Within SevenNet-0 (machine-learned potential), orthorhombic Co3Ni3In2 (No. 69) (remark: doubtful: the cell and its end members may not have kept one structure) is found to have a formation energy referenced to the Pm-3m phases of Ni3In and Co3In of 16.71 meV atom⁻¹.